SiO2 etching in water (cluster Si(OH)2F-OSi(OH)3, Si-O bond broken by 2 HF), associative reaction path, 1 M etchant as a preformed complex, 3 added explicit waters | PBE0-D3(BJ)/SMD//B3LYP-D4 (remark: this method missed its lab check) | ΔG(separated reactants → reactant complex) at 25 °C: 12.8 kJ mol⁻¹ | relative Gibbs energy of TS1 (Si-F bond forming and H transfer, 25 °C, separated reactants taken as zero): 39.9 kJ mol⁻¹ | ΔG(INT1, adduct) at 25 °C relative to separated reactants: 21.3 kJ mol⁻¹ | free energy of the hydrogen-transfer transition state TS2 with respect to the isolated reactants at 25 °C: 38.7 kJ mol⁻¹ | G_rel of intermediate 2 (adduct, 25 °C, reference: reactants at infinite separation): 39.0 kJ mol⁻¹ | free energy of the product complex with respect to the isolated reactants at 25 °C: 5.7 kJ mol⁻¹
beta-gallium sesquioxide, Si at the Ga position, charge +1, at a 4-fold site of Ga, Cs symmetry, local vibrational mode: the 4th highest of 4, mostly of atoms other than the defect's Si | DFT-r2SCAN (remark: its lab check passed, but had no case like this; may lie within the host's longitudinal optical band) | ²⁸Si→³⁰Si isotope shift of the harmonic frequency for the defect's Si atom: -1.1 1/cm
In-alloyed layered hexagonal AlN (buckling fixed at zero) with an overall In cation fraction of 8.33% and doped and undoped layers alternating along the c axis, σ = 0, Al44In4N48 supercell | DFT (LDA) (remark: not checked against measurements) | a lattice parameter: 3.309 Å | c: 4.201 Å
tungsten silicide (I4/mmm, #139), vacancy-mediated Co diffusion, substituting for W, as a complex with a vacant W site | PBEsol on r2SCAN geometries (remark: not checked against measurements; may not be converged with the cell's size) | impurity–vacancy binding energy (positive if attractive): 0.25 eV
Si(100)-(2×1), with one H on each dimer atom, band of the wag of CH2 bonded to two C (one mode per cell) at the reacting site after the step Si-H* + Si(nPr)Cl3 → Si-Si(nPr)Cl2* + HCl, 1.2 nm² cell | DFT-PBEsol (remark: not checked against measurements; the product may have lower forms; rough, from few k-points) | total in-plane IR intensity per cell (both components added): 0.4 km/mol
a vacancy of S in free-standing monolayer WSSe (Janus 2H) | DFT-HSE06 (remark: such values missed their lab check) | (+/0) CTL above the VBM: -0.26 eV | (+/0) CTL below the CBM: 2.50 eV | (+1/0) transition level referenced to vacuum: -6.08 eV | (0/-) CTL above the VBM: 1.94 eV | (0/-) CTL below the CBM: 0.30 eV | (0/-1) transition level referenced to vacuum: -3.87 eV
gaseous Pt(PMe3), name: (trimethylphosphine)platinum | r2SCAN-D4//ωB97X-D3(BJ) (remark: not checked against measurements) | vertical ionisation energy (VIE): 7.21 eV | adiabatic ionisation energy: 7.02 eV
a-In–Ga–Zn–O with cation ratio In:Ga:Zn = 2:1:1, O atom (bonded to 3 In and 1 Ga at 1.91 to 2.36 Å), defect-free quenched configuration #3 | HSE06 on r2SCAN geometries (remark: such values missed their lab check; a learned potential made the glass) | ¹⁷O quadrupolar coupling constant C_Q: 3.29 MHz